Computed values

crystal & space group & method & magnetic moment [μ_B/atom] \\
\hline
Hf4CN2S2 & R-3m & r²SCAN & 0.0 \\
La2PdIn8 & P4/mmm & r²SCAN & 0.0 \\
Cs2BaO2 & Pbcn & r2SCAN+rVV10 & 0.0 \\
Tl4HgI2Cl4 & P4/mnc & r2SCAN+rVV10 & 0.0 \\